{"compound": "tetragonal Ag2LaMg4(321) surface", "space_group": "I4/mmm", "method": "r2SCAN meta-GGA", "work function [eV]": 3.26}
{"compound": "hexagonal ErMn6Sn6(10-11) surface", "space_group": "P6/mmm", "method": "r2SCAN meta-GGA", "work function [eV]": 4.36}
{"compound": "orthorhombic NTi3Tl(010) surface", "space_group": "Cmcm", "method": "r2SCAN meta-GGA", "work function [eV]": 4.33}
{"compound": "monoclinic AgBa6O2(100) surface", "space_group": "C2/c", "method": "r2SCAN meta-GGA", "work function [eV]": 2.36}
{"compound": "tetragonal RhTc8(301) surface", "space_group": "I4/mmm", "method": "r2SCAN meta-GGA", "work function [eV]": 4.80}
{"compound": "orthorhombic CoMgNi(211) surface", "space_group": "Imma", "method": "r2SCAN meta-GGA", "work function [eV]": 4.06}
{"compound": "tetragonal As3Ca2Pt7Sc(116) surface", "space_group": "I-4m2", "method": "r2SCAN meta-GGA", "work function [eV]": 4.51}
{"compound": "TiS", "space_group": "P63/mmc", "system": "(10-10) surface", "method": "DFT (PBEsol)", "work function [eV]": 4.02}
{"compound": "tetragonal InSb2Te(110) surface", "space_group": "P4/mmm", "method": "DFT-LDA", "work function [eV]": 4.38}
{"compound": "tetragonal BSiTa4(332) surface", "space_group": "P4/mcc", "method": "r2SCAN meta-GGA", "work function [eV]": 4.40}
{"compound": "orthorhombic Ag4Ga2La(150) surface", "space_group": "Cmmm", "method": "r2SCAN meta-GGA", "work function [eV]": 3.94}
{"compound": "orthorhombic GeRhSc(210) surface", "space_group": "Pnma", "method": "r2SCAN meta-GGA", "work function [eV]": 4.25}
{"compound": "orthorhombic N2Ti3(001) surface", "space_group": "Immm", "method": "r2SCAN meta-GGA", "work function [eV]": 3.40}
{"compound": "Th2Hg3Sn3", "space_group": "Pmmm", "system": "(111) surface", "method": "r2SCAN meta-GGA", "work function [eV]": 3.80}
{"compound": "cubic GaIrTi6(312) surface", "space_group": "Pm-3", "method": "DFT-LDA", "work function [eV]": 3.90}
{"compound": "tetragonal CoPdSn4(101) surface", "space_group": "P4/mmm", "method": "r2SCAN meta-GGA", "work function [eV]": 4.39}
{"compound": "tetragonal Ag4Pd5(411) surface", "space_group": "I4/mmm", "method": "r2SCAN meta-GGA", "work function [eV]": 4.75}
{"compound": "LaCuSi", "space_group": "P63/mmc", "system": "(11-24) surface", "method": "r2SCAN meta-GGA", "work function [eV]": 3.22}
{"compound": "monoclinic CoErTh(001) surface", "space_group": "P21/m", "system": "spin-paired calculation", "method": "r2SCAN meta-GGA", "work function [eV]": 3.00}
{"compound": "monoclinic NbPd7(110) surface", "space_group": "C2/m", "method": "r2SCAN meta-GGA", "work function [eV]": 4.70}
{"compound": "tetragonal Ru2Ta(110) surface", "space_group": "I4/mmm", "method": "r2SCAN meta-GGA", "work function [eV]": 4.54}
{"compound": "hexagonal ErPm3(20-21) surface", "space_group": "P63/mmc", "method": "r2SCAN meta-GGA", "work function [eV]": 3.05}
{"compound": "Ag2SbSe3", "space_group": "Pnma", "system": "(102) surface", "method": "r²SCAN+rVV10", "work function [eV]": 5.23}
{"compound": "dhcp praseodymium(10-10) surface", "measured": "Pr (P63/mmc): work function 2.7 eV (mean of literature values)", "method": "r2SCAN meta-GGA", "work function [eV]": 3.11}